compound	space group	system	theory	result
MoMgF6	P-31c	-1.6% (0001) biaxial strain	hybrid DFT (HSE06)	cell length a 4.987 Å; unit-cell edge length c 9.580 Å; density 3.770 g/cm^3; mean NN distance 1.958 Å; shortest center-to-vertex distance in the F coordination polyhedron 1.952 Å; maximum distance from F to its first-shell neighbors 1.996 Å
antiperovskite InSc3N	Pm-3m	-	mBEEF	R(589 nm) 45.35 %; optical constant n at 589 nm 3.673; optical constant k at λ = 589 nm 2.247; optical constant n at 193 nm 1.138; optical constant k at λ = 193 nm 2.036